Computed values

Task: estimate the r²SCAN+D3(BJ)-ATM result for the (110) surface of cubic diamond (carbon) (hydrogen-terminated film, 13.8 Å thick).
Answer: ionisation energy 2.99 eV